ordered Cd0.25Hg0.75Se (P-43m) | LDA | mixing energy relative to HgSe and CdSe in the F-43m structure: 3.145 meV per atom